Ta₃CoB₅ (tantalum cobalt boride) in R32, No. 155 was studied in r2SCAN meta-GGA, where its lattice mismatch strain on ZnO(0001) (best symmetry-preserving match) equals 0.90 %, its minimal coincident interface area (MCIA) with ZnO(0001) at 2% tolerance equals 27 Å², its misfit strain ε on the ZnO(0001) substrate (optimal simple match with symmetry preserved) equals 0.90 % and its epitaxial strain on ZnO(0001) (best simple match) equals 0.90 %.

Ta₂Si (tantalum silicide) in P6₂22, No. 180 was studied in r2SCAN meta-GGA, where its lattice mismatch strain on ZnO(0001) (best symmetry-preserving match) equals 11.6 %, its minimal coincident interface area (MCIA) with ZnO(0001) at 2% tolerance equals 63 Å², its misfit strain ε on the ZnO(0001) substrate (optimal simple match with symmetry preserved) equals 11.6 % and its epitaxial strain on ZnO(0001) (best simple match) equals 11.6 %.